Calculated properties

| formula | space group | system | functional | remark | result |
|---|---|---|---|---|---|
| o-HfO2 | Pca2_1 | substitutional Ta on the Hf site (Ta(Hf)), charge -2, spin 1/2, about C1 symmetry, nucleus: Hf with 7 O at 2.04 to 2.24 Å, 3.38 Å from the atom with the most spin | r²SCAN on HSE06 geometries | hardly checked against measurements for such a metal; this charge is never the stable one; the electron may be partly the host's own; the isotropic part lacks core polarization | isotropic component of the ¹⁷⁷Hf hyperfine tensor 25.8 MHz; axial part (A∥ − A_iso)/2 of the ¹⁷⁷Hf hyperfine tensor -0.67 MHz |
| c-BP | - | As interstitial (As(i)), charge +1 | HSE06 | from a small supercell, whose images affect the defect strongly | dNN(As–B) 1.93 angstrom; As–B stretching force constant for the nearest B atom 15.8 eV/Å²; dNN(As–P) 2.09 angstrom; As–P stretching force constant for the nearest P atom 21.1 eV/Å²; arsenic–boron separation for the 2nd to 3rd closest neighbouring boron atoms 2.20 angstrom; radial force constant kr between As and each of the 2nd to 3rd closest neighbouring B atoms 4.5 eV/Å² |
| bare RuAl(110) | - | ordered monolayer of the amine C18H39N (R-NH2 → RNH2*, R = octadecyl), 5.32 molecules per nm², 2 per cell | rev-vdW-DF2 | r2SCAN+rVV10's magnetism here may be an artefact | number of gauche defects in the tails 0 per cell; number of adsorbate–surface bonds averaged over the molecules 1 per molecule; average N(molecule)–Ru(surface) bond distance 2.27 angstrom |
| baddeleyite (ZrO2) | - | Ge-La pair (Ge(Zr)–La(Zr)), charge 0, spin 1/2, about C1 symmetry, nucleus: Zr with 7 O at 2.06 to 2.21 Å, 2.18 Å from the atom with the most spin | DD-PBE0 on HSE06 geometries | a lower, rearranged state exists; the isotropic part is numerically unsure by about 3 MHz; the isotropic part lacks core polarization | ⁹¹Zr isotropic hyperfine coupling constant 6.82 MHz |
| molybdenum (211) surface, bare before adsorption, with 12.4 × 10¹⁴ S atoms/cm² adsorbed | - | reaction 1/2 S2(g) → S(surface), 0.97 nm² cell | RPBE//r²SCAN+rVV10 | r2SCAN+rVV10 missed its lab check; a rebuilt layer, which a real surface needn't reach; r2SCAN+rVV10's magnetism here may be an artefact | average reaction energy from zero to this coverage -2.27 eV; mean ΔE_rxn from 8.3 nm⁻² up to this coverage -1.21 eV |
| Ti5Si3 | P6_3/mcm | H interstitial migration | PBEsol on rescaled r²SCAN geometries | not checked against measurements | 3D migration energy barrier Em without zero-point correction 1.43 eV; Em for 3D diffusion (incl. r2SCAN ZPE) 1.45 eV |
| Ge(100)(2×1) with two H atoms per dimer (one on each Ge) | - | etch step (*Ge)2(*GeH)Ge• + SF4(g) → (*Ge)2(*GeH)GeF + SF3(g) (the dangling bond taking F from SF4), 1.28 nm² cell | r²SCAN+rVV10 | a structure isn't fully relaxed | ΔZPE of reaction (isolated reactants to isolated products) -0.06 eV |
| MoN | Pnma | O interstitial migration, at rest O takes a site of N and pushes that atom out, in the slowest direction, along [100] | r²SCAN+rVV10 + harmonic transition-state theory on rescaled r²SCAN geometries and vibrations | not checked against measurements; the lowest interstitial has a host atom off its site, which may take a high barrier to reach; in the undisturbed crystal it would dissolve less, bind to vacancies much more strongly and perhaps move faster; the small cell strains the saddle, raising its energy; one saddle of the network is mostly a move of host atoms, with an assumed prefactor; one hop wasn't confirmed by a DFT saddle, so a barrier may be higher; a lower path may have been missed; most of the impurity would be trapped at vacancies, so a measured diffusivity would be lower; reaching this path from the most stable site may cost more | log10 of the diffusion coefficient in m²/s at 100 °C -49.9; log10 of the diffusion coefficient in m²/s at 400 °C -30.8; log10 of the diffusion coefficient in m²/s at 800 °C -21.9; diffusion Ea (local Arrhenius slope, 400 °C) 3.18 eV; log10 of the diffusion pre-exponential factor D0 (m²/s) at 400 °C -7.0 |